| Crystal | Symmetry | Theory | Result |
|---|---|---|---|
| As1 Cd1 P1 | P4_322 | r²SCAN+rVV10 | volume 23 Å³/atom |
| O4 Pd1 Sb1 | I4_1md | r²SCAN | largest atomic moment 0.66 μB; magnetisation 0.17 T; size of the spin polarisation at Fermi level 99 %; lead of parallel spins over the best other order 13 meV per magnetic atom |